DFT results

3C-SiC (F-43m), Fe on Si's site, 3C polytype, charge +1, spin 1/2, about D2d symmetry, nucleus: Si with 4 C at 1.88 to 1.91 Å, 3.1 Å from the atom with the most spin, mean of 8 alike by r2SCAN on HSE06 geometries (remark: the ground state is unsure; may be spin-contaminated; the isotropic part lacks core polarization) => ²⁹Si isotropic hf coupling (Axx + Ayy + Azz)/3 -6.19 MHz, b(²⁹Si) (A∥ = a + 2b) -0.75 MHz
diamond cubic Si (Fd-3m), As on Si's site next to Se on Si's site, charge 0, spin 1/2, about C3v symmetry, nucleus: Si with 4 Si at 2.36 Å, 3.68 Å from the atom with the most spin, mean of 6 alike by PBEsol on HSE06 geometries (remark: probably depends on the cell's size; the isotropic part lacks core polarization) => ²⁹Si isotropic hf coupling (Axx + Ayy + Azz)/3 -12.1 MHz, b(²⁹Si) (A∥ = a + 2b) -0.56 MHz